First-principles data

Formula; Symmetry; Case; Method; Remark; Result; measured
MgCdSn2P4; I-4; (312) surface; r2SCAN; may be polar; surface energy 0.88 J/m2; -
La2O2(O2); C2/m, no. 12; Br interstitial defect; r²SCAN, against HSE06's band edges; -; "defect's donor level, below the conduction-band bottom 3.82 eV; defect's acceptor level, above the valence-band top 1.57 eV; defect's deepest level, from the nearer band edge 1.57 eV"; -
Sc3Ag4Al4; Immm, no. 71; -; r2SCAN; -; "density 5.38 g/cm³; energy above competing phases 108 meV/atom; cohesive energy 3.72 eV/atom; states at Fermi level 0.68 per eV per atom"; -
Zr16In8N7F; P-3m1; no spin; r2SCAN; -; "density 7.35 g/cm³; cohesive energy 5.71 eV/atom; states at Fermi level 0.449 per eV per atom"; -
Rb2TeSe4; C2/m; neutral Se vacancy; r2SCAN; -; change of the net moment by a vacancy 0.00 μB; -
CaNbO3; Pnma; (110) surface; PBEsol; -; surface energy 1.39 J/m2; -
Rb2MnO4; Pnma, no. 62; (001) surface; r2SCAN; -; adsorption energy of whole H2 in r2SCAN -0.06 eV; -
LiHg3; P63/mmc, no. 194; (10-10) surface; r2SCAN; -; work function 3.82 eV; -
Ag4SnSe5; P1, no. 1; -; r2SCAN; -; net magnetic moment 0.00 μB/atom; -
CeSiO; Cmcm, no. 63; (130) surface; r2SCAN; -; work function 3.22 eV; -
HgMoN2; P63mc, no. 186; -; r²SCAN+rVV10; -; formation energy -0.03 eV/atom; -
Ba2NiSn6; P-3m1; -; r2SCAN; -; net magnetic moment 0.00 μB/atom; -
perovskite MnVO3; Pnma; -; r²SCAN+U; -; energy of a vacancy of O in a face 1.86 eV; -
Ni2SbTe; P-6m2; -; LDA; -; net magnetic moment 0.00 μB/atom; -
TlMo3Se3; P63/m, no. 176; -; r2SCAN; -; net magnetic moment 0.00 μB/atom; -
AlZr4N3; P63/mmc, no. 194; -; r2SCAN; -; volume 14.2 Å³/atom; -
beta-Tl2TeO3; -; -; G0W0 with the Bethe-Salpeter equation (from r²SCAN); -; "theoretical optical gap by G0W0 and the Bethe-Salpeter equation 3.37 eV; energy of the lowest direct exciton by G0W0 and the Bethe-Salpeter equation 3.38 eV; theoretical binding energy of the exciton that the optical gap counts 0.30 eV"; -
LiSr2Hg; Amm2, no. 38; -; r²SCAN+rVV10; -; formation energy -0.30 eV/atom; -
Ag8ScAl7O16; P1, no. 1; -; r2SCAN; -; bulk modulus 117 GPa; -
LiSr7W16O48; P1, no. 1; -; r²SCAN+U; -; "density 7.00 g/cm³; energy above competing phases 89 meV/atom"; -
CO2; P42/mnm, no. 136; -; rev-vdW-DF2; -; "density 1.64 g/cm³; energy above competing phases 7 meV/atom"; CO2 (dry ice, Pa-3): density 1.563 g/cm³
ordered Mg0.5Zn0.5S; Pna21, no. 33; -; HSE06; -; formation energy -1.27 eV/atom; -
MgNiO2; R-3m, no. 166; neutral vacant Ni site, Ni-rich regime; r²SCAN+U; -; formation energy 4.49 eV; -
ordered In0.5Al0.5N; P3m1, no. 156; (10-10) surface; band alignment in G0W0 (on r²SCAN's bands); from the mean of two faces 2.1 eV apart; "ionisation energy by G0W0 at the most stable face 6.14 eV; electron affinity by G0W0 3.78 eV"; -
CaMnO3; Pnma, no. 62; -; r2SCAN; -; "density 4.64 g/cm³; energy above competing phases 5 meV/atom; cohesive energy 5.39 eV/atom"; -
Pd9ZnSb2; P4/mmm; -; r2SCAN; -; "shear modulus 54 GPa; Young's modulus 147 GPa"; -
Ni3N; P6322; (20-21) surface, no spin; r2SCAN; -; surface energy 1.83 J/m2; -
Si2Se; Cmcm, no. 63; (010) surface; r²SCAN+D4; -; surface energy 0.12 J/m2; -
K2Hf(BO3)2; R-3m; -; HSE06; -; volume 13.0 Å³/atom; -
Ba4Pt; P2/m, no. 10; (001) surface; r²SCAN+rVV10; -; surface energy 0.32 J/m2; -
InSbTe3; R3m; (0001) surface; r²SCAN+rVV10; -; surface energy 0.17 J/m2; -
Nd8BiCr7O24; P-1, no. 2; -; r²SCAN+U; -; bulk modulus 183 GPa; -